First-principles data

InAl7N8 in No. 8, Ge_In, alloy with an ordered atomic arrangement | HSE | minimum Ge–N interatomic distance in charge state +1: 1.86 Å | off-center distance of the Ge dopant, charge state +1: 0.02 Å
Si2CN4 in No. 41, Ge_Si | r²SCAN (remark: this charge state isn't settled) | minimum Ge–N interatomic distance in charge state +1: 1.81 Å | off-center distance of the Ge dopant, charge state +1: 0.04 Å | minimum Ge–N interatomic distance in charge state -2: 2.01 Å | off-center distance of the Ge dopant, charge state -2: 0.56 Å
GaAl7N8 in Cm, Ge on Ga's site, an ordered alloy | HSE (remark: this charge state isn't settled) | minimum Ge–N interatomic distance in charge state -1: 1.99 Å | off-center distance of the Ge dopant, charge state -1: 0.03 Å